First-principles data

| Crystal | Space group | Case | Functional | Result |
|---|---|---|---|---|
| orthorhombic AlO4W | Cmmm | - | GGA-PBEsol | DOS near EF (about ±0.2 eV) 0.218 states/eV per atom |
| Co2Ga2Ge | P-3m1 | - | GGA-PBEsol | DOS near EF (about ±0.2 eV) 0.652 states/eV per atom; shear modulus (VRH average) 79.83 GPa; isotropic Young's modulus in the Voigt–Reuss–Hill (VRH) scheme 206.0 GPa; C11 269.2 GPa; C12 122.9 GPa; C13 95.58 GPa |
| CsCl-type RhIn | Pm-3m | -3% biaxial strain in the (001) plane, other dimensions held | GGA-PBEsol | DOS near EF (about ±0.2 eV) 0.436 states/eV per atom; ⟨vF⟩ 5.111 10⁵ m/s; energy relative to the unstrained structure 32.84 meV/atom; mean biaxial stress (tension positive) -11.97 GPa |
| hexagonal MoN (molybdenum mononitride) | P63/mmc | -0.5% uniaxial strain parallel to [0001] | HSE12s | DOS near EF (about ±0.2 eV) 0.273 states/eV per atom; energy relative to the unstrained structure 0.619 meV/atom; uniaxial stress (tension positive) -3.616 GPa |
| NbV2 | Fd-3m | - | r²SCAN | DOS near EF (about ±0.2 eV) 1.515 states/eV per atom |
| delta′-niobium mononitride | - | - | WC | DOS near EF (about ±0.2 eV) 0.208 states/eV per atom; ⟨vF⟩ 4.433 10⁵ m/s |
| VAu | Pmma | on the lattice of VPt | HSE | DOS near EF (about ±0.2 eV) 0.619 states/eV per atom; ⟨vF⟩ 3.692 10⁵ m/s |
| Hf2TaSe4Te2 | P3m1 | +0.5% uniaxial strain along [1-100] | HSEsol+SOC | DOS near EF (about ±0.2 eV) 0.306 states/eV per atom |
| TaIr2Cu | I4/mmm | -0.8% biaxial strain in the (001) plane | r2SCAN+SOC | DOS near EF (about ±0.2 eV) 0.543 states/eV per atom; ⟨vF⟩ 4.954 10⁵ m/s; energy relative to the unstrained structure 1.402 meV/atom; mean biaxial stress (tension positive) -1.960 GPa |
| orthorhombic YZn2Zr | Amm2 | - | r²SCAN | DOS near EF (about ±0.2 eV) 1.114 states/eV per atom; ⟨vF⟩ 2.298 10⁵ m/s; direction-averaged Drude plasma frequency 3.215 eV; direction-averaged resistivity scaling figure of merit (ρ0λ) 13.71 10⁻¹⁶ Ω m² |
| tetragonal AlPd5 | P4/mmm | - | LAK | DOS near EF (about ±0.2 eV) 1.096 states/eV per atom |
| trigonal PtTiZn | P-3m1 | - | WC | DOS near EF (about ±0.2 eV) 0.385 states/eV per atom |